Simulation summary

At the PBE+SOC level, MgZr (P-6m2) (remark: doubtful) shows a mean Fermi velocity of 3.602 10⁵ m/s.

At the PBEsol level, delafossite PdCoO2 (R-3m) (-4.5% uniaxial strain along [1-100]) shows a mean Fermi velocity of 4.836 10⁵ m/s, an energy relative to the unstrained cell of 17.06 meV/atom and a uniaxial stress, positive in tension of -11.98 GPa.